Simulation summary

Nb2SbAu9 (space group P-3m1) was studied in MACE-MPA-0 (machine-learned potential) (remark: doubtful: it relaxed to a cell whose proportions differ from the given one's by over 8%), where its formation energy equals 0.13 eV/atom. Within DFT (PBEsol), CsAuMgTe2 (space group Cmme) (remark: without LO-TO splitting) is found to have an ω_max(Γ) of 282 cm-1. LaYInAl (space group F-43m) (using the LaYInZn cell parameters) was studied in MACE-MPA-0 (machine-learned potential), where its lowest ω_opt(Γ) (< 0 if imaginary) equals 113.8 cm-1. Cs5F4I (space group C2/m) was studied in DFT (PBEsol), where its G_H equals 6.76 GPa, its E_VRH equals 17.28 GPa, its ν_VRH equals 0.277, its longitudinal wave speed c_L in a polycrystal equals 2.250 km s⁻¹ and its isotropic aggregate V_S equals 1.249 km s⁻¹. Ba2CdH6 (space group Fm-3m) was studied in PET-OMAD-S+D3(BJ) (machine-learned potential), where its G_H equals 25.79 GPa, its E_VRH equals 63.87 GPa, its elastic stiffness coefficient c11 equals 69.94 GPa, its elastic stiffness coefficient c12 equals 26.08 GPa, its elastic stiffness coefficient c44 equals 28.73 GPa and its ν_VRH equals 0.238. CsRb3H4Se4 (space group P1) (-3% [100] uniaxial strain, lateral dimensions fixed) was studied in DFT (r2SCAN) (remark: without LO-TO splitting), where its ω_max(Γ) equals 2367 cm-1. FeCo2Mg4 (space group I4/mmm) was studied in DFT (PBEsol), where its density equals 4.047 g/cm³, its average nearest-neighbor distance ⟨d_NN⟩ equals 2.625 Å, its cell parameter a equals 5.944 Å, its length of lattice vector c equals 6.293 Å and its mean Mg-site bond distance (CN = 6) equals 2.625 Å. rock-salt MgSe (space group Fm-3m) (+2.4% uniaxial strain along [001]) was studied in DFT (PBEsol), where its cell volume per atom equals 20.5 Å^3/atom. TiMo2Sb (space group P42/mmc) was studied in DFT (r2SCAN), where its formation energy equals -0.21 eV/atom. Within DD-r2SCANH, CsI2 (space group C2/m) is found to have a calculated bandgap of 3.10 eV. Ba3Y4O9 (space group R-3) was studied in DFT (r2SCAN), where its average electron effective mass equals 0.50 m_0. Within DFT (r2SCAN), ZrSi2C3 (space group Imm2) is found to have a density of 4.183 g/cm³, an average nearest-neighbor distance ⟨d_NN⟩ of 1.930 Å, a cell parameter a of 3.211 Å, a cell length b of 9.925 Å, a length of lattice vector c of 4.569 Å and a mean Zr-site bond distance (CN = 4) of 2.189 Å. Within DFT (r2SCAN), YScV2O8 (space group I-4) (+1.5% biaxial strain in the (001) plane, other dimensions held) is found to have a lowest ω_opt(Γ) (< 0 if imaginary) of 146.8 cm-1, a ⟨ε_∞⟩ of 5.021, a directionally averaged long-wavelength refractive index of 2.241 and a signed birefringence (n_ε − n_ω) of -0.129. Ca2SbN3 (space group C2/c) was studied in HSEsol (remark: without LO-TO splitting), where its ω_max(Γ) equals 693 cm-1. Within DFT (r2SCAN), full-Heusler LiIrGa2 is found to have a room-temperature resistivity of 18.2 micro-ohm cm. Zr4CO3 (space group P2/m) (using the Zr4CN3 cell parameters) was studied in DFT (r2SCAN), where its room-temperature resistivity equals 39.2 micro-ohm cm.